Computed values

| Crystal | System | Method | Newly formed Mg–F bond distance in the product state [Å] |
|---|---|---|---|
| MgO(111), hydroxylated, bridging OH at 13.1 per nm² | etch step *Mg + *OH + HF(g) + H2O(g) → *Mg-F + H2O(g) + H2O(g) (HF turning OH into H2O, with H2O as the proton's relay), 0.91 nm² slab model | r2SCAN+rVV10 | 1.99 |